DFT (r2SCAN) run on Sc4In3N7 in R-3m, Ti substituting for Sc (site 2 of 2), 25% Ti (remark: doubtful) finished: total spin moment m_s of the cell = 0.156 μ_B, largest local magnetic moment (spin contribution) = 0.109 μ_B
WC run on lithium hexafluoroaurate in R-3, no. 148, substitutional Cd impurity at the Au site, 1 in 4 finished: total spin moment m_s of the cell = 3 μ_B, largest local magnetic moment (spin contribution) = 0.385 μ_B
DFT (PBEsol) run on ordered Sc0.8In0.2N in I4/m, no. 87, neutral Sc vacancy, 30-atom cell (remark: doubtful) finished: total spin moment m_s of the cell = 0.233 μ_B, largest local magnetic moment (spin contribution) = 0.035 μ_B
mBJ run on ordered Sn1.5Si1.5N4 in P-6, no. 174, substitutional O impurity at the N site (next to 3 Si), 1 in 16 (remark: doubtful) finished: total spin moment m_s of the cell = 0.234 μ_B, largest local magnetic moment (spin contribution) = 0.010 μ_B
PBE+U run on InFe3O6 in R3, no. 146, neutral Fe vacancy (site 2 of 3), 40-atom cell finished: total spin moment m_s of the cell = 22 μ_B, largest local magnetic moment (spin contribution) = 4.159 μ_B
DFT (r2SCAN) run on hexagonal Gd2O3 in P-3m1, neutral O vacancy (6-fold site), 30-atom cell finished: total spin moment m_s of the cell = 84 μ_B, largest local magnetic moment (spin contribution) = 6.822 μ_B
DFT-LDA run on β-HgS in F-43m, neutral Hg vacancy, 32-atom cell finished: total spin moment m_s of the cell = 0.002 μ_B, largest local magnetic moment (spin contribution) = 0.000 μ_B
DFT (r2SCAN) run on Al4P3As in R3m, neutral Al interstitial, 48-atom cell finished: total spin moment m_s of the cell = 1 μ_B, largest local magnetic moment (spin contribution) = 0.073 μ_B
DFT (r2SCAN) run on Al2AsSb in P3m1, neutral As interstitial, 48-atom cell (remark: doubtful) finished: total spin moment m_s of the cell = 0.110 μ_B, largest local magnetic moment (spin contribution) = 0.015 μ_B
LAK run on KBiS2 in R-3m, neutral Bi vacancy, 28-atom cell finished: total spin moment m_s of the cell = 3 μ_B, largest local magnetic moment (spin contribution) = 0.147 μ_B
DFT (PBEsol) run on Sn2GeSSe5, substitutional In impurity at the Sn site (next to 2 S and 4 Se) in a sheet, 16.7% In (remark: doubtful) finished: total spin moment m_s of the cell = 0.999 μ_B
DFT (PBE) run on Na2CaOF2 in P4/mmm, no. 123, neutral Na vacancy, 24-atom cell (remark: doubtful) finished: total spin moment m_s of the cell = 1 μ_B
RPBE run on Mg2ZnO3 in Immm, no. 71, neutral Zn vacancy, under +1.5% of biaxial strain in the (001) plane ({110} on the underlying cubic axes), 30-atom cell finished: total spin moment m_s of the cell = 1.995 μ_B, largest local magnetic moment (spin contribution) = 0.117 μ_B
DFT (PBE) run on Ruddlesden-Popper strontium orthotitanate, substitutional Bi impurity at the Ti site, 1 in 5 finished: total spin moment m_s of the cell = 1 μ_B, largest local magnetic moment (spin contribution) = 0.367 μ_B
DFT-LDA run on strontium iodide in Pnma, no. 62, substitutional Te impurity at the I site (3-fold site), 1 in 16 finished: total spin moment m_s of the cell = 1 μ_B, largest local magnetic moment (spin contribution) = 0.779 μ_B
PBEsol+D3 run on ordered In0.5Ga0.5AlO3 in R3, no. 146, neutral In vacancy, 40-atom cell finished: total spin moment m_s of the cell = 3 μ_B, largest local magnetic moment (spin contribution) = 0.506 μ_B